First-principles data

Formula	Case	Functional	Remark	ΔE_pass (molecular H2 reference, EF at 4H-SiC midgap, negative if exothermic) [eV]
(V_O + H) complex near the SiO2/4H-SiC interface, polar faces	5.0 Å into the amorphous SiO2 from interface 1, the Si face, (0001), of 4H-SiC against SiO2	r²SCAN	one site in one model; not checked against measurements	0.34